DFT results

SnGe3 (R3m), (11-20) surface, 6.3 Å film, hydrogen-capped | r²SCAN | E_vac − E_CBM: 3.45 eV
BAlAsBi (R3m), (11-20) surface, 5.9 Å film | LDA | E_vac − E_CBM: 4.58 eV
RbC2N3, (100) film, about 9 Å thick | LDA | E_vac − E_CBM: 2.16 eV
NiAs2O6 (P-31m, No. 162), (11-20)-oriented surface, t_film = 4.9 Å | PBE | E_vac − E_CBM: 6.33 eV
GaS (R-3m, No. 166), sheet, 3L | r²SCAN+D3(BJ) | E_vac − E_CBM: 3.76 eV
Ga3AlAs4 (Cm), (010) surface, 10.2 Å film | HSE06@PBE | E_vac − E_CBM: 3.97 eV
HfSSe, sheet | r²SCAN | E_vac − E_CBM: 5.08 eV
Sc4AlN5 (Immm), (010) surface, 6.7 Å film | PBEsol | E_vac − E_CBM: 3.37 eV
Ge2SSe (P21/m), sheet, 3 layers | WC | E_vac − E_CBM: 3.88 eV
CsTlI2 (P-3m1), (10-10) surface, 9.0 Å film | PBEsol | E_vac − E_CBM: 2.61 eV
ZrTiS4 (P21/m), (010) surface, 7.3 Å film | PBEsol | E_vac − E_CBM: 5.07 eV
InGaSSe (R3m, No. 160), sheet, 2L | LDA (remark: doubtful) | E_vac − E_CBM: 4.73 eV
GeSiO4 (Cmmm, No. 65), (010)-oriented surface, t_film = 6.1 Å | PBE | E_vac − E_CBM: 5.93 eV
GeSe2 (I-42d, No. 122), (110)-oriented surface, t_film = 10.7 Å | LDA | E_vac − E_CBM: 4.76 eV
Bi2Te3 (R-3m), sheet, 2 layers | LDA | E_vac − E_CBM: 4.68 eV [measured: Bi2Te3 (R-3m): electron affinity = 5.2 eV]
InAlN2 (P3m1, No. 156), (11-20)-oriented surface, t_film = 5.0 Å | r²SCAN | E_vac − E_CBM: 4.30 eV